Q: What does DFT-r2SCAN give for hexagonal VWC2 (#194)?
A: The bulk modulus is 343 GPa.

Q: What does DFT-r2SCAN give for tetragonal Ba4TcO6 (#123)?
A: The bulk modulus is 100 GPa.

Q: What does DFT-r2SCAN give for orthorhombic AlSi4C4N (#36)?
A: The bulk modulus is 224 GPa.

Task: estimate the r2SCAN+rVV10 result for rhombohedral BaYbS2 (#166).
Answer: bulk modulus 57 GPa

As measured, BaTiO3 (P4mm) has a bulk modulus of 161.92 GPa.
Task: estimate the DFT-r2SCAN result for orthorhombic BaTiO3 (#63).
Answer: bulk modulus 76 GPa

Q: What does r2SCAN+U give for LiMoO2 (R-3m)?
A: The bulk modulus is 101 GPa.

Task: estimate the DFT-r2SCAN result for tetragonal ZrZnAl2 (#123).
Answer: bulk modulus 112 GPa

Task: estimate the DFT-r2SCAN result for cubic Ca6TiO8 (#225).
Answer: bulk modulus 115 GPa